DFT results

We ran DD-RSH-CAM on interstitial N in Ge4Se3S (P-1) (an ordered alloy) (remark: this charge state isn't settled) and found that its r_min(N–Ge), charge state q = -1 is 1.78 Å and its r_min(N–Ge), charge state q = -3 is 1.84 Å.